[HSE06] rutile tin(IV) oxide [P4_2/mnm, no. 136], point defect N_O, charge +1, spin 1, about Cs symmetry, nucleus: Sn with 6 O at 2.05 to 2.10 Å, 4.83 Å from the atom with the most spin (remark: this charge is never the stable one; the isotropic part lacks core polarization): smallest-magnitude principal value of the ¹¹⁹Sn hyperfine tensor = 18.6 MHz, A(¹¹⁹Sn) principal value (middle in magnitude) = 20.0 MHz, largest-magnitude principal value of the ¹¹⁹Sn hyperfine tensor = 20.1 MHz